SnICl in Pnma by r2SCAN+rVV10 -> vibrational Helmholtz free energy at 50 K 17 meV per atom, vibrational Helmholtz free energy at 100 K 8 meV per atom, vibrational Helmholtz free energy at 200 K -24 meV per atom, vibrational Helmholtz free energy at 298 K -68 meV per atom, vibrational Helmholtz free energy at 600 K -247 meV per atom, vibrational Helmholtz free energy at 1000 K -544 meV per atom
Bi2IrO6 in Pc by r2SCAN -> average self-force constant of Bi 171 N/m, average self-force constant of Ir 563 N/m, average self-force constant of O 170 N/m
BaSrZnN$_2$ in I4mm by r2SCAN (remark: signs depend on the cell's orientation) -> piezoelectric strain constant d15 12.0 pC/N, piezoelectric strain constant d31 4.8 pC/N, piezoelectric strain constant d33 -5.6 pC/N
WMo3Se4S4 in P3m1, at 600 K by r2SCAN+rVV10 -> frequency below which phonons contribute 50% of κ$_L$ 90 1/cm, frequency below which phonons contribute 90% of κ$_L$ 156 1/cm
V3B2 in P4/mbm, at 600 K by r2SCAN (remark: metallic, and in good metals electrons carry most of the heat; by r2SCAN, their part is 75 W/(m K) at 300 K; the lattice part leaves out scattering by electrons, so may be too high) -> a-axis lattice thermal conductivity 49 W/mK, LTC along the b-axis 49 W/mK, lattice thermal conductivity κ$_l$ in the c direction 55 W/mK
MgGeP$_2$ in P-4m2 by r2SCAN -> energy above the ground-state hull 72 meV per atom, crystal binding energy relative to isolated atoms 3.42 eV atom⁻¹, ρ 3.00 g/cm³; vs lab value: MgGeP2 (sphalerite, F-43m): density 2.92 g/cm³ (298 K, X-ray)
orthorhombic Ca2ScAlSe5 in Cmc21 by r2SCAN -> strongest infrared line wavenumber 179 1/cm, IR intensity of the most intense mode 813 km/mol, total IR intensity 3509 km/mol, highest polar longitudinal optical phonon frequency 440 1/cm
AgCuAl$_2$Te$_4$ in I-42m by r2SCAN -> n$_o$ 2.835, refractive index for light polarized along the c axis 2.904